Calculated properties

Ba₂Zn₃In₂ (C2/m) / r²SCAN / lattice constant a 12.97 Å / lattice constant b 4.603 Å / lattice constant c 7.214 Å
La₃Ir₈In (Cm), iridium-site gold (site 2 of 4), on 1 of 24 sublattice sites / r²SCAN / lattice constant a 9.388 Å / lattice constant b 5.415 Å / lattice constant c 9.398 Å / mean distance from the doped site to its 6 nearest neighbours 2.803 Å / change in volume per atom 0.464 %
USi₃ (uranium trisilicide) (Pm3̄m), uranium-site gadolinium, on 1 of 8 sublattice sites / GGA-PBEsol / lattice constant a 3.995 Å / mean distance from the doped site to its 12 nearest neighbours 2.837 Å / change in volume per atom 0.754 %
Sr₂MgRh₄As₃ (C222), arsenic-site aluminum (4-fold site), on 1 of 9 sublattice sites / r²SCAN / lattice constant a 5.910 Å / lattice constant b 5.910 Å / lattice constant c 10.76 Å / mean distance from the doped site to its 4 nearest neighbours 2.548 Å / change in volume per atom 0.360 %
LiNbO3-type zinc metagermanate (R3c), zinc-site aluminum, on 1 of 8 sublattice sites / r²SCAN / lattice constant a 5.022 Å / lattice constant c 13.26 Å / mean distance from the doped site to its 3 nearest neighbours 1.901 Å / change in volume per atom 1.332 %
Sn₂GeS₂Se₄ (P3m1) / r2SCAN+D3(BJ) / lattice constant a 3.697 Å / lattice constant c 18.37 Å
MgHfNiCu (F4̄3m), copper-site cobalt, on 1 of 8 sublattice sites / r²SCAN / lattice constant a 6.214 Å / mean distance from the doped site to its 8 nearest neighbours 2.656 Å / change in volume per atom -0.627 %
germanium-I, substitutional rhodium, on 1 of 32 sublattice sites / r²SCAN / lattice constant a 5.667 Å / mean distance from the doped site to its 4 nearest neighbours 2.377 Å / change in volume per atom -0.406 %
TaNb₃C₂N₂ (P6̄m2) / r²SCAN / lattice constant a 3.032 Å / lattice constant c 10.95 Å
Sr₃Cu₂Sn₄ (C2/m) / r²SCAN / lattice constant a 12.42 Å / lattice constant b 4.568 Å / lattice constant c 9.252 Å / density 5.527 g/cm³ / mean distance to the nearest neighbour 2.835 Å / β of the conventional cell 97.99 °
Mg₃Y₃PtPd₂ (P31m) / r²SCAN / lattice constant a 7.362 Å / lattice constant c 4.133 Å
Cu2HgSnS3Se (Cm), I substituting for Se, 1 in 4 / r²SCAN / lattice constant a 8.029 Å / lattice constant b 8.065 Å / lattice constant c 6.877 Å / mean distance from the doped site to its 4 nearest neighbours 2.881 Å / change in volume per atom 2.670 %
Ag₂FeSnS₄ (Fmm2), tin-site bismuth, on 1 of 4 sublattice sites / GGA-PBEsol / lattice constant a 7.882 Å / lattice constant b 7.795 Å / lattice constant c 11.51 Å / mean distance from the doped site to its 4 nearest neighbours 2.675 Å / change in volume per atom 1.354 %
Ag4Al5 (P-1) / r²SCAN / lattice constant a 4.965 Å / lattice constant b 4.987 Å / lattice constant c 7.325 Å / density 6.377 g/cm³ / mean distance to the nearest neighbour 2.753 Å / shortest distance between two atoms 2.734 Å
In₄TeSe₂S (Pm), indium-site tin (site 4 of 8), on 1 of 16 sublattice sites / r2SCAN+D3(BJ) / lattice constant a 7.068 Å / lattice constant b 4.081 Å / lattice constant c 17.07 Å / mean distance from the doped site to its 4 nearest neighbours 2.751 Å / change in volume per atom 0.873 %
In₂GaP₂As (Cm), indium-site cadmium (next to 1 As and 3 P), on 1 of 12 sublattice sites / r²SCAN / lattice constant a 13.64 Å / lattice constant b 4.073 Å / lattice constant c 5.875 Å / mean distance from the doped site to its 4 nearest neighbours 2.567 Å / change in volume per atom -0.202 %
RbBrF (Fmmm) / HSE / lattice constant a 4.085 Å / lattice constant c 19.82 Å / density 3.704 g/cm³ / mean distance to the nearest neighbour 2.542 Å / mean distance from Br to its 2 nearest neighbours 2.425 Å
La2PtNi4Sb3 (C222) / r²SCAN / lattice constant a 6.188 Å / lattice constant b 6.191 Å / lattice constant c 10.15 Å
CaNiCu₄ (P6̄m2), calcium-site magnesium, x_Mg = 25% / r²SCAN / lattice constant a 4.948 Å / lattice constant c 3.981 Å / mean distance from the doped site to its 18 nearest neighbours 3.033 Å / change in volume per atom -1.848 %
KBaVF₆ (P3m1) / r²SCAN / lattice constant a 5.716 Å / lattice constant c 4.538 Å
RbAuCl4 (C2/c), S substituting for Cl (4-fold site), 1 in 24 / HSE / lattice constant a 12.59 Å / lattice constant b 6.053 Å / lattice constant c 10.37 Å / mean distance from the doped site to its nearest neighbour 2.255 Å / change in volume per atom 0.737 %
AuInSn (P63mc) / r²SCAN / lattice constant a 4.524 Å / lattice constant c 8.229 Å
ordered W₀.₇₅Mo₀.₂₅C (P6̄m2) / r²SCAN / lattice constant a 2.912 Å / lattice constant c 11.33 Å
Ti2W2N3 (I4/mmm), C substituting for N (next to 4 Ti and 2 W), 1 in 15 / r²SCAN / lattice constant a 4.244 Å / lattice constant c 8.320 Å / mean distance from the doped site to its 6 nearest neighbours 2.095 Å / change in volume per atom 0.359 %
WMo₂Co₂ (I4mm) / GGA-PBEsol / lattice constant a 3.095 Å / lattice constant c 13.95 Å / density 12.27 g/cm³ / mean distance to the nearest neighbour 2.560 Å / shortest distance between two atoms 2.525 Å
BaPtAs₂O₈ (P3̄), arsenic-site antimony, on 1 of 6 sublattice sites / r²SCAN / lattice constant a 4.999 Å / lattice constant c 7.966 Å / mean distance from the doped site to its 4 nearest neighbours 1.893 Å / change in volume per atom 2.169 %
geikielite (magnesium titanium trioxide), titanium-site copper, x_Cu = 25% / r²SCAN / lattice constant a 5.034 Å / lattice constant c 13.86 Å / mean distance from the doped site to its 6 nearest neighbours 1.956 Å / change in volume per atom -0.909 %
CaYIr4 (F-43m) / r²SCAN / lattice constant a 7.532 Å
Zr₂GaC (R3̄m), gallium-site cadmium, x_Cd = 25% / r²SCAN / lattice constant a 3.334 Å / lattice constant c 21.46 Å / mean distance from the doped site to its 12 nearest neighbours 3.175 Å / change in volume per atom 2.141 %
NiAs-type SnCu, copper-site gallium, on 1 of 16 sublattice sites / r²SCAN / lattice constant a 4.178 Å / lattice constant c 5.003 Å / mean distance from the doped site to its 8 nearest neighbours 2.744 Å / change in volume per atom 1.668 %
CdHg₂SeTe₂ (I4̄m2), tellurium-site bismuth, on 1 of 10 sublattice sites / r²SCAN / lattice constant a 4.569 Å / lattice constant c 19.25 Å / mean distance from the doped site to its 4 nearest neighbours 2.834 Å / change in volume per atom 0.281 %
ordered In₀.₅Ga₀.₅As (Amm2) / GGA-PBEsol / lattice constant a 16.56 Å / lattice constant b 5.494 Å / lattice constant c 5.563 Å / density 6.581 g/cm³ / mean distance to the nearest neighbour 2.626 Å / shortest distance between two atoms 2.499 Å